[DFT-r2SCAN] NiIr2Ge6 [Immm, orthorhombic]: theoretical density = 9.79 g/cm3, energy above the convex hull of competing phases = 49 meV per atom, atomisation energy per atom = 4.86 eV per atom, D(EF) = 0.27 per eV per atom
[DFT-r2SCAN] TiTa5C2N [Cm, monoclinic]: theoretical density = 13.55 g/cm3, energy above the convex hull of competing phases = 47 meV per atom, atomisation energy per atom = 8.02 eV per atom, D(EF) = 0.23 per eV per atom